formula  space group  method  net magnetic moment μ [μ_B/atom]
monoclinic molybdenum phosphide (Mo₈P₅)  Pm  r²SCAN  0.00
Cs2AgAuBr6  I4/mmm  HSEsol  0.00